La4N3S in #166
functional: r²SCAN
average partial charge on lanthanum by Bader partitioning: 1.72 e
average partial charge on nitrogen by Bader partitioning: -1.84 e
average partial charge on sulfur by Bader partitioning: -1.37 e

C7H12Cl3NO4 in P-1
functional: r2SCAN+rVV10
average partial charge on carbon by Bader partitioning: 0.61 e
average partial charge on hydrogen by Bader partitioning: 0.20 e
average partial charge on oxygen by Bader partitioning: -1.25 e
average partial charge on nitrogen by Bader partitioning: -1.17 e
average partial charge on chlorine by Bader partitioning: -0.17 e

Gd6FeBi2 in P-62m
functional: r2SCAN+rVV10
average partial charge on gadolinium by Bader partitioning: 0.98 e
average partial charge on iron by Bader partitioning: -2.15 e
average partial charge on bismuth by Bader partitioning: -1.87 e

LiAgPbCl6 in #163
functional: r2SCAN+rVV10
average partial charge on lithium by Bader partitioning: 0.91 e
average partial charge on silver by Bader partitioning: 0.72 e
average partial charge on lead by Bader partitioning: 1.71 e
average partial charge on chlorine by Bader partitioning: -0.56 e

BiNiNbO5 in #2
functional: r2SCAN+U
average partial charge on bismuth by Bader partitioning: 1.92 e
average partial charge on nickel by Bader partitioning: 1.38 e
average partial charge on niobium by Bader partitioning: 2.70 e
average partial charge on oxygen by Bader partitioning: -1.20 e

Zr2CuAg in #51
functional: r²SCAN
average partial charge on copper by Bader partitioning: -0.71 e
average partial charge on silver by Bader partitioning: -0.84 e

Y6Ge2SiSe3 in C2/m
functional: r2SCAN+rVV10
average partial charge on yttrium by Bader partitioning: 1.75 e
average partial charge on germanium by Bader partitioning: -2.03 e
average partial charge on silicon by Bader partitioning: -2.06 e
average partial charge on selenium by Bader partitioning: -1.47 e

FrAgNpSe3 in #63
functional: r2SCAN+rVV10
average partial charge on francium by Bader partitioning: 0.81 e
average partial charge on silver by Bader partitioning: 0.18 e
average partial charge on neptunium by Bader partitioning: 1.89 e
average partial charge on selenium by Bader partitioning: -0.96 e

C16H18ClNO in #2
functional: r2SCAN+rVV10
average partial charge on carbon by Bader partitioning: 0.14 e
average partial charge on hydrogen by Bader partitioning: 0.03 e
average partial charge on oxygen by Bader partitioning: -1.20 e
average partial charge on nitrogen by Bader partitioning: -1.32 e
average partial charge on chlorine by Bader partitioning: -0.28 e

Ba6PTe2Br3 in #12
functional: r2SCAN+rVV10
average partial charge on barium by Bader partitioning: 1.30 e
average partial charge on phosphorus by Bader partitioning: -2.00 e
average partial charge on tellurium by Bader partitioning: -1.49 e
average partial charge on bromine by Bader partitioning: -0.93 e

Sr2In17 in #166
functional: r²SCAN
average partial charge on strontium by Bader partitioning: 1.33 e
average partial charge on indium by Bader partitioning: -0.16 e

YPd4Ge2 in P42/mnm
functional: r²SCAN
average partial charge on yttrium by Bader partitioning: 1.80 e
average partial charge on palladium by Bader partitioning: -0.46 e
average partial charge on germanium by Bader partitioning: 0.02 e